First-principles data

GGA-PBEsol gives BaInAs (I41md) a N(E) within ~0.2 eV of E_F of 0.360 states/eV per atom.

PBE+D3(BJ) predicts that GaTe (P63/mmc) (on the lattice of GaSe) has a N(E) within ~0.2 eV of E_F of 0.045 states/eV per atom, a G_H of 32.86 GPa, an E_VRH of 85.34 GPa, a C11 of 122.5 GPa, a C12 of 51.53 GPa and a C13 of 40.17 GPa.

GFN1-xTB (tight binding) predicts that Ge2SiC (P3m1) (at 16 GPa) has a N(E) within ~0.2 eV of E_F of 0.449 states/eV per atom.

PW91 predicts that TaTiSi2 (Cmmm) has a N(E) within ~0.2 eV of E_F of 0.555 states/eV per atom.

GGA-PBE predicts that vacancy-ordered double perovskite Cs2WCl6 has a N(E) within ~0.2 eV of E_F of 1.476 states/eV per atom, a G_H of 4.14 GPa, an E_VRH of 10.69 GPa, a C11 of 12.95 GPa, a C12 of 6.32 GPa and a C44 of 4.80 GPa.

GGA-PBEsol predicts that TaAl (P4/mmm) (remark: doubtful) has a N(E) within ~0.2 eV of E_F of 0.361 states/eV per atom.

GGA-PBE predicts that W2RuAl5 (P4/mmm) has a N(E) within ~0.2 eV of E_F of 0.557 states/eV per atom.

GGA-PBEsol gives NbWGe2Si2 (Cm) a N(E) within ~0.2 eV of E_F of 0.271 states/eV per atom.

DFT-LDA gives Ru6Ge2Si (P-6) a N(E) within ~0.2 eV of E_F of 0.814 states/eV per atom.

r²SCAN gives CuCdInO3 (P3m1) a N(E) within ~0.2 eV of E_F of 0.361 states/eV per atom.

GGA-PBEsol predicts that ScAg2In (Fm-3m) has a N(E) within ~0.2 eV of E_F of 0.410 states/eV per atom and an average electron speed at the Fermi level of 6.146 10⁵ m/s.

GGA-PBEsol predicts that Pd3In2CuSn2 (Pmm2) (on the lattice of Pd3Ag2CuSn2) has a N(E) within ~0.2 eV of E_F of 0.276 states/eV per atom.

SCAN gives Mn (Im-3m) a N(E) within ~0.2 eV of E_F of 1.660 states/eV per atom, an average electron speed at the Fermi level of 2.935 10⁵ m/s, a spin polarization ratio near the Fermi energy of 60.64 % and a largest local magnetic moment (spin contribution) of 0.886 μB. In the lab, Mn (α, I-43m) shows an ordered moment of 0.5 μB (for Mn, neutron diffraction).

revPBE gives ZrTi3Si2Ge2 (Pm) (-1.5% biaxial strain in the (001) plane, other dimensions held) a N(E) within ~0.2 eV of E_F of 0.372 states/eV per atom.

PW91 predicts that TaNbS5 (Amm2) has a N(E) within ~0.2 eV of E_F of 0.583 states/eV per atom.

GGA-PBE predicts that PtV2P2Br2 (C2/m) (+2% uniaxial strain along [100], other dimensions held) has a N(E) within ~0.2 eV of E_F of 0.512 states/eV per atom, a strain energy of 3.936 meV atom⁻¹ and a σ_uniaxial (tensile > 0) of 3.458 GPa.

GGA-PBEsol gives ZrSi2-type TiGe2 a N(E) within ~0.2 eV of E_F of 0.319 states/eV per atom and a structural energy difference relative to the Fddd form of 18.12 meV atom⁻¹.

r²SCAN predicts that Ti2Ag (I4/mmm) (on the lattice of Zr2Ag) (remark: doubtful) has a N(E) within ~0.2 eV of E_F of 0.612 states/eV per atom.

DFT-LDA predicts that CdI2-type PtSe2 (-2.25% biaxial strain in the (0001) plane, other dimensions held) has a N(E) within ~0.2 eV of E_F of 0.253 states/eV per atom, an average electron speed at the Fermi level of 5.118 10⁵ m/s, a strain energy of 19.01 meV atom⁻¹ and an average in-plane stress (tensile positive) of -6.909 GPa.

GGA-PBE predicts that PtPdNi2Ge4 (Pm) (+2% biaxial strain in the (001) plane) has a N(E) within ~0.2 eV of E_F of 0.304 states/eV per atom, a strain energy of 6.955 meV atom⁻¹ and an average in-plane stress (tensile positive) of 3.517 GPa.

PW91 predicts that NiTi (P2_1/m) has a N(E) within ~0.2 eV of E_F of 0.645 states/eV per atom and an average electron speed at the Fermi level of 2.108 10⁵ m/s.

GGA-PBE predicts that In3Ge2 (C2/m) has a N(E) within ~0.2 eV of E_F of 0.443 states/eV per atom.

r²SCAN+SOC predicts that WMoGe2Si2 (P4mm) has a N(E) within ~0.2 eV of E_F of 0.109 states/eV per atom.

GGA-PBEsol predicts that TaNb2V2N5 (R3m) (at 2 GPa) has a N(E) within ~0.2 eV of E_F of 0.637 states/eV per atom.